| formula | symmetry | case | theory | remark | result |
|---|---|---|---|---|---|
| CuScSe₂ | C2/m, no. 12 | (110) facet, 11.1 Å thin film | HSE06 | - | specific surface energy 0.55 J m-2 |
| SnPdRhHf | F-43m, no. 216 | (110) facet, 4.6 Å thin film | r2SCAN | - | specific surface energy 1.33 J m-2 |
| In₂SSe₂ | C2/m, no. 12 | - | HISS | - | CBM effective mass 0.17 mₑ |
| HfSeTe | Pm, no. 6 | Sb-on-Se substitution (SbSe) (site 2 of 4), 1/8 substitution | r2SCAN+D3(BJ) | - | cell parameter a 6.666 angstrom; b lattice parameter 3.854 angstrom; c-axis length 13.21 angstrom; average distance from the dopant site to its 3 nearest neighbors 2.879 angstrom; atomic volume change ΔΩ/Ω0 -0.438 % |
| CaCuW2O8 | P-1 | neutral H interstitial, 36-atom cell | HSEsol | doubtful | calculated largest spacing between adjacent energy levels near the Fermi level 0.928 eV |
| In₄MnMgSe₇S | Cm, no. 8 | - | PBEsol | doubtful | mean density of states in a window of roughly ±0.4 eV centred on EF 0.158 states/eV per atom; ΔE_mix vs. R3m MgMnIn₄S₈ and R3m MgMnIn₄Se₈ 8.137 meV per atom |
| Mg7Au | Fm-3m | Cd substituting for Mg (next to 12 Mg), 1 in 56 | r2SCAN+rVV10 | doubtful: it includes the strain energy of another functional's geometry | ΔE_sub -0.57 eV |
| SnHfMg₄O₈ | F-43m, no. 216 | neutral Mg vacancy defect (VMg), supercell size: 28 atoms | PBEsol+SOC | - | total spin magnetic moment of the cell 1.999 Bohr magnetons; largest on-site spin moment 0.369 Bohr magnetons; maximum absolute m_orb over all atomic sites 0.004 Bohr magnetons |
| Bi₄Y₅Te | I4/m, no. 87 | - | r2SCAN | - | mean density of states in a window of roughly ±0.2 eV centred on EF 0.215 states/eV per atom |
| Bi₂KSbO₆ | R3, no. 146 | P-on-Sb substitution (PSb), 1/4 substitution | HSE06 | doubtful: the cells may differ in a second way, such as a distortion that only some of them made, so their differences needn't come from the stated change | calculated largest spacing between adjacent energy levels near the Fermi level 4.043 eV; calculated energy gap between occupied and unoccupied states 4.043 eV |
| Cd2HgO3 | Imm2 | (010) surface, 10.8 Å film | HLE17 | - | IP 7.10 eV |
| RhCoRu₆Sc₈ | Cmmm, no. 65 | - | r2SCAN | - | mean density of states in a window of roughly ±0.4 eV centred on EF 0.682 states/eV per atom; ΔE_mix vs. I4/mmm Sc₄Ru₃Co and I4/mmm Sc₄Ru₃Rh 0.317 meV per atom |